Simulation summary

According to r2SCAN on HSE06 geometries, P_N in GaN (charge +1, spin 1/2, about C1 symmetry, nucleus: Ga with 3 N at 1.92 to 1.93 Å and 1 P at 2.23 Å, 2.23 Å from the atom with the most spin) (remark: the isotropic part lacks core polarization; in a test radical the isotropic part was over 25% off the all-electron value) has an isotropic ⁶⁹Ga hyperfine coupling a of -45.3 MHz and an axial ⁶⁹Ga hyperfine coupling b (A∥ = a + 2b) of 1.34 MHz.
At the PBEsol on HSE06 geometries level, Zn_Ga in monoclinic Ga₂O₃ (charge 0, spin 1/2, on the Ga site with 4 O at a mean 1.84 Å, about Cs symmetry, nucleus: Ga with 6 O at 1.88 to 2.10 Å, 4.35 Å from the atom with the most spin, mean of 2 alike) (remark: the isotropic part lacks core polarization) shows an isotropic ⁶⁹Ga hyperfine coupling a of -7.38 MHz and an axial ⁶⁹Ga hyperfine coupling b (A∥ = a + 2b) of 0.74 MHz.
At the DD-PBE0 on HSE06 geometries level, v_Ga in ZnGaInO₄ [P2/m, monoclinic] (Ga and Zn ordered in rows, charge 0, spin 1/2, about C1 symmetry, nucleus: Ga with 4 O at 1.78 to 1.89 Å, 4.01 Å from the atom with the most spin) (remark: the state is in doubt; the isotropic part lacks core polarization) shows an isotropic ⁶⁹Ga hyperfine coupling a of -5.19 MHz and an axial ⁶⁹Ga hyperfine coupling b (A∥ = a + 2b) of 0.45 MHz.
According to DD-PBE0 on HSE06 geometries, v_P in GaP (charge +2, spin 1/2, about C3v symmetry, nucleus: Ga with 4 P at 2.35 to 2.40 Å, 6.84 Å from the atom with the most spin, mean of 3 alike) (remark: this charge is never the stable one; rough, as it's sensitive to the k-mesh; the isotropic part lacks core polarization) has an isotropic ⁶⁹Ga hyperfine coupling a of 7.67 MHz and an axial ⁶⁹Ga hyperfine coupling b (A∥ = a + 2b) of 1.27 MHz.